crystal; system; theory; remark; Ir 4f7/2 binding energy (referenced to the Fermi level, calibrated to one measured line) [eV]; E_B(Ir 4f7/2) − E_B(substrate Ir 4f7/2) [eV]; ΔBE_initial(Ir 4f7/2) vs. substrate peak [eV]; final-state contribution to the Ir 4f7/2 core-level shift relative to the substrate peak [eV]
Ir(111), with a quarter layer of O in fcc hollows (2×2); "surface Ir atom (bonded to 9 Ir, and to Cl of the adsorbate; 1.2 Å below the adsorbate-free surface's top heavy atom; one of 3 alike) beside reacted WCl6 (split into Cl5W (on Ir and O) and Cl (on Ir)), coverage 0.98 per nm²"; r2SCAN ΔSCF on r2SCAN+rVV10 geometries; "its lab check passed, but had no case like this; other products may be lower"; 60.60; -0.21; -0.24; 0.03